We ran r2SCAN+rVV10 on Si2H6 adsorbate on the (010) face of fluorinated β-Ga2O3, 2.9 terminal F/nm² and 8.7 bridging F/nm² (coverage 0.73 × 10¹⁴ cm⁻², molecular state) (remark: not checked against measurements; the surface is metastable, as it has a lower form; at best metastable, as a reacted form is lower in r2SCAN+rVV10) and found that its adsorption energy (negative if bound) is -0.93 eV.
We ran DFT-r2SCAN on H_i diffusion in Ta4N3 in #139 (highest saddle point for diffusion in the (001) plane, H coordinated by 2 Ta and 1 N) and found that its shortest H-Ta distance is 1.66 Å, its shortest H-N distance is 1.67 Å, its distance of H from the nearest ideal N site is 1.13 Å and its length of H's hop is 4.39 Å.
When AlCpI2 adsorbed on Al-terminated D023-ZrAl3(110) is calculated with rev-vdW-DF2 (remark: some starts fell apart, so it may be short-lived), the zero-point energy change on adsorption is -0.03 eV, the net Bader charge on the adsorbate is -1.17 e, the work function change on adsorption (one adsorbate per 1.47 nm²) is -0.05 eV and the highest harmonic wavenumber of the adsorbate is 3133 cm-1.
When the complex of TiH2Br2 with SiH3Br formed when TiHBr3 and SiH4 exchange ligands in the gas phase (spin singlet) is calculated with ωB97X-D3(BJ), the Si-Br distance (bond that the reaction forms) is 2.26 Å and the Si-Br Mayer bond order (bond that the reaction forms) is 0.94.
When the transition state for diffusion of B into the Si/Ti-terminated TiSi(210) surface (axes b < c < a, 1.0 B atoms/nm², between its most stable site up to 2.15 Å deep and that 2.15 to 4.3 Å deep) is calculated with rev-vdW-DF2, the vibrational frequency of B in the fixed host (lower of two modes across the path) is 679 cm⁻¹ and the vibrational frequency of B in the fixed host (higher of two modes across the path) is 838 cm⁻¹.
When a C atom (in C4H10Ga; bonded to 3 H and C; one of 2 alike) of reacted GaEt3 (split into C4H10Ga (on Ge) and C2H5 (on Si)) on bare Si0.5Ge0.5(100), with buckled dimers (p(2×2)) (coverage 0.82 per nm²) is calculated with PBEsol ΔSCF on r2SCAN+rVV10 geometries (remark: its lab check passed, but had no case like this; one random arrangement of the alloy; other products may be lower), the core-level C 1s binding energy (from the vacuum level of the adsorbate-free surface, calibrated to one measured line) is 289.42 eV.
We ran DFT-PBEsol on one molybdenum atom adsorbed on a 1T-phase HfSe2 monolayer (remark: the same calculation in r2SCAN+rVV10 missed its lab check on barriers; the search for paths was incomplete; a saddle lies slightly off the traced path) and found that its hopping diffusion barrier in the easiest direction is 1.018 eV.
We ran RPBE on r2SCAN geometries on In migration by the vacancy mechanism in Mo2C in Pbcn (on Mo's site, paired with a vacancy of Mo, axes a < c < b) (remark: not checked against measurements) and found that its solute-vacancy binding energy (positive if they attract) is 0.67 eV.
When MoBr4 adsorbed on Si-terminated Mo3Si(110) precovered with 7.4 Br per nm² (A = 1.35 nm²) is calculated with RPBE//rev-vdW-DF2 (remark: the same calculation in rev-vdW-DF2 missed its lab check on clean surfaces; it may split as it lands; it binds differently on the clean surface), the change in adsorption energy from the clean surface (positive if weaker) is 1.99 eV.
We ran DFT-PBEsol on randomly distributed Pd_Cu substitutional defects in Cu (copper) in #225 (defect-to-lattice-site ratio 5.8:100) and found that its density is 9.53 g/cm³ and its volume change from the perfect crystal with as many sites (uncertain by 0.5 points or more) is 2.1 %.
We ran DFT-r2SCAN on a cadmium-for-indium substitution neighboring a phosphorus-site vacancy (Cd_In–V_P) in cubic indium phosphide in #216 (lowest-energy structure taken separately for each charge) and found that its lowest principal value of the elastic dipole (positive if it expands the crystal) (charge 0) is -9.1 eV, its middle principal value of the elastic dipole (positive if it expands the crystal) (charge 0) is -3.2 eV and its highest principal value of the elastic dipole (positive if it expands the crystal) (charge 0) is -2.4 eV.
We ran rev-vdW-DF2//r2SCAN+rVV10 on the reaction 1/2 Cl2(g) → Cl(surface) on Ge(111)-Cl surface with 9.6 nm⁻² of additional adsorbed Cl on top of one Cl per top Ge atom (cell area 1.25 nm²) (remark: r2SCAN+rVV10 missed its lab check on metals; a rebuilt layer, which a real surface needn't reach) and found that its mean reaction energy (from zero up to this coverage) is -1.11 eV and its mean reaction energy (from 6.4 per nm² up to this coverage) is -1.23 eV.
When a Zn atom (neighbours O at 1.95, 1.96 and 2.03 Å; H at 1.60 Å; nearest metal Zn at 2.69 Å; 1.6 Å from the defect) at interstitial H (charge -1; as H on metal; nearest metals Zn at 1.6 Å, In at 1.8 Å, Zn at 2.4 Å, Zn at 2.9 Å and Zn at 3.1 Å) in non-crystalline In-Zn oxide of metal composition In:Zn = 1:2 is calculated with HSE06 on r2SCAN geometries (remark: such values missed their lab check; a learned potential made the glass; usually not the lowest form at this charge), the quadrupole coupling C_Q of ⁶⁷Zn is -15.1 MHz and the field-gradient asymmetry η is 0.46.
We ran r2SCAN molecular dynamics on one impact of a neutral 25 eV Ne atom on MoS2 (monolayer) (θin = 0°, aimed 0.1 Å from the uppermost Mo atom along a line 1.77 Å and 1.80 Å from top S atoms, surface at 0 K, depth below the host's top atom, negative if above) (remark: one trajectory, not a mean) and found that its distance from the projectile to its nearest atom (at 0.8 fs) is 3.24 Å, its distance from the projectile to its nearest atom (at 5 fs) is 2.72 Å, its distance from the projectile to its nearest atom (at 9.3 fs) is 2.27 Å, its distance from the projectile to its nearest atom (at 13.8 fs) is 1.96 Å, its distance from the projectile to its nearest atom (at 19.2 fs) is 1.72 Å and its distance from the projectile to its nearest atom (at 24.5 fs) is 1.46 Å.
When an O atom (neighbours In at 2.07 Å (which has 5 O), In at 2.10 Å (6 O), In at 2.20 Å (6 O)) in amorphous In-Zn oxide (In:Zn = 5:1) (defect-free, quenched sample 2, rearranged to a lower form, 1 eV broadening, energy scale calibrated to ZnO's measured peak) is calculated with LAK with a full core hole on r2SCAN geometries (remark: such values missed their lab check; a learned potential made the glass), the onset of the O K-edge absorption (where the cross-section reaches 0.25 Mb) is 531.10 eV, the centroid of the O K-edge absorption (over 528 to 548 eV) is 538.19 eV, the peak energy of the O K-edge absorption (1st of 4 peaks) is 533.3 eV, the peak energy of the O K-edge absorption (2nd of 4 peaks) is 535.6 eV, the peak energy of the O K-edge absorption (3rd of 4 peaks) is 537.8 eV and the peak energy of the O K-edge absorption (4th of 4 peaks) is 547.0 eV.
We ran r2SCAN on HSE06 geometries on an iron-for-lanthanum substitution (Fe_La) in A-type lanthanum oxide (charge +2, spin 7/2, about Cs symmetry, nucleus: O with 1 Fe at 1.91 Å and 3 La at 2.48 to 2.62 Å, 1.91 Å from the atom with the most spin, mean of 2 alike) (remark: in a test radical the isotropic part was over 25% off the all-electron value) and found that its isotropic ¹⁷O hyperfine coupling a is -8.73 MHz and its axial ¹⁷O hyperfine coupling b (A∥ = a + 2b) is -0.96 MHz.
When an ordered monolayer of the phosphonic acid C8H19O3P (R-PO(OH)2 → RPO3H* + H*, R = octyl, H* on a surface anion) on bare tetragonal SrTiO3(001), SrO-ended (4.95 molecules per square nanometre, with 3 in the computational cell) is calculated with r2SCAN+rVV10 on rev-vdW-DF2 geometries (remark: not checked against measurements), the reaction energy per molecule (from the uncoated surface and the gas, negative if favourable) is -3.51 eV.
When the etch step (*N)3Si(NH2) + HCl(g) → (*N)2SiCl(NH2) + *NH (HCl breaking the Si-N back bond) on amorphous Si3N4 with 4.3 NH2 and 4.3 NH per nm² (Si site with initial Si–N bond lengths of 1.73, 1.73, 1.79 and 1.79 Å, cell area 1.16 nm²) is calculated with r2SCAN+rVV10 (remark: not checked against measurements; its edge-sharing tetrahedra may be unusually reactive; one patch of a glass that a learned potential made; one site of one small amorphous model; the surface is metastable, as it has a lower form), the reaction energy (from the separated reactants to the product) is 0.30 eV.
We ran G0W0@ωB97X-D3(BJ)//ωB97X-D3(BJ) on gaseous Rh(hfac)(CO)2 (name: dicarbonyl(hexafluoroacetylacetonato)rhodium) (remark: not checked against measurements) and found that its binding energy of occupied level 25 (counted from the highest, with levels of like energy grouped) is 20.6 eV, its binding energy of occupied level 26 (counted from the highest, with levels of like energy grouped) is 21.2 eV, its binding energy of occupied level 27 (counted from the highest, with levels of like energy grouped) is 22.3 eV, its binding energy of occupied level 28 (counted from the highest, with levels of like energy grouped) is 24.0 eV, its binding energy of occupied level 29 (counted from the highest, with levels of like energy grouped) is 24.8 eV and its binding energy of occupied level 30 (counted from the highest, with levels of like energy grouped) is 25.8 eV.
We ran RPBE on r2SCAN geometries on tantalum diffusing by the vacancy mechanism in Al3Ru2 in #139 (starting from Ta_Ru + V_Ru, lowest-energy pair with Ta moved to the Al site) (remark: not checked against measurements; the host rearranges differently round the pair and the lone vacancy) and found that its solute-vacancy binding energy (positive if they attract) is 0.22 eV.
We ran r2SCAN+rVV10 on the band of the O-H stretch of weakly hydrogen-bonded OH bonded to Si (the lower in wavenumber of 2 such; 2 modes per cell) at the reacting site before the step O-H* + HfBr4 → O-HfBr3* + HBr on α-cristobalite SiO2(101) with a single-silanol density of 4.9 nm⁻² (simulation cell of 1.6 nm²) (remark: not checked against measurements) and found that its infrared intensity (per cell, field normal to the surface) is 37 km/mol.
We ran DFT-HSE06 on Cl on O's site next to Si on Al's site in α-Al2O3 in R-3c (charge +1, spin 1/2, about C1 symmetry, nucleus: O with 3 Al at 1.81 to 1.92 Å, 2.46 Å from the atom with the most spin) (remark: this charge is never the stable one) and found that its principal ¹⁷O hyperfine value (smallest in size) is -38.0 MHz, its principal ¹⁷O hyperfine value (middle in size) is -38.4 MHz, its principal ¹⁷O hyperfine value (largest in size) is -62.7 MHz and its core-polarization part of the isotropic ¹⁷O hyperfine coupling is 5.92 MHz.
When an O vacancy with added H and OH near the interface of SiO2 on Si(001) (model 2) (0.8 Å into the Si from interface 1) is calculated with TASK (remark: one site in one model; a metastable level in HSE06; a lower structure may be missing; the same calculation in HSE06 missed its lab check), the transition level above valence band of Si (+2/+1) is 0.04 eV.
We ran r2SCAN+rVV10 on a Hf atom (bonded to 4 N, and to As of the surface) of intact adsorbed Hf(NMe2)4 on bare, unpassivated (110) GaAs (coverage = 0.74/nm2) and found that its shortest bond length Hf-N is 2.01 Å, its longest bond length Hf-N is 2.22 Å, its bond length Hf-As (to the surface) is 2.86 Å and its height above the adsorbate-free surface's top heavy atom is 2.4 Å.